Computed values

| formula | space group | case | theory | remark | result |
|---|---|---|---|---|---|
| CaYZn4 | Immm | (100) surface, 8.8 Å film | r2SCAN+SOC | - | density of states within about 0.2 eV of the Fermi energy 0.799 states/eV per atom |
| rhombohedral PtCu₆ | R3̄ | - | HSE | - | density of states within about 0.2 eV of the Fermi energy 0.225 states/eV per atom |
| trigonal Pd₂Ga₂Al (0001) surface | P3̄m1 | 10.3 Å thick layer | rev-vdW-DF2 | - | density of states within about 0.2 eV of the Fermi energy 0.307 states/eV per atom |
| AuCu3-type YbIn₃ (111) surface | - | 5.3 Å thick layer | MVS | doubtful | density of states within about 0.2 eV of the Fermi energy 0.331 states/eV per atom |
| BaSrIn | - | (110)-oriented film, ~14 Å thick, outermost Ba replaced by Na | r²SCAN | - | density of states within about 0.2 eV of the Fermi energy 1.307 states/eV per atom |
| tetragonal FePd₂Au (110) surface | P4/mmm | 7.8 Å thick layer | rMS-RPBEl | - | density of states within about 0.2 eV of the Fermi energy 0.642 states/eV per atom; spin polarisation in the vicinity of the Fermi level -53.71 %; largest local magnetic moment (spin contribution) 3.312 μ_B |
| Pd₇In | - | (100)-oriented film, ~8 Å thick, outermost In replaced by Cd | HSE | - | density of states within about 0.2 eV of the Fermi energy 0.719 states/eV per atom |
| hexagonal Ag₃Zn₃In (0001) surface | P6₃/m | 7.0 Å thick layer | HSE | doubtful | density of states within about 0.2 eV of the Fermi energy 0.280 states/eV per atom |
| tetragonal AgCuSb | P4/nmm | - | HSE | - | density of states within about 0.2 eV of the Fermi energy 0.281 states/eV per atom |
| TiTaNb | I4mm | (100) surface, 6.5 Å film | GGA-PBEsol | doubtful: the cells may differ in a second way, such as a distortion that only some of them made, so their differences needn't come from the stated change | density of states within about 0.2 eV of the Fermi energy 1.200 states/eV per atom |
| orthorhombic YAlC (110) surface | Cmcm | 13.0 Å thick layer | HISS | - | density of states within about 0.2 eV of the Fermi energy 0.302 states/eV per atom |
| rhombohedral Ca₂Pd₆Si (0001) surface | R3̄m | 15.1 Å thick layer | r²SCAN | - | density of states within about 0.2 eV of the Fermi energy 0.311 states/eV per atom |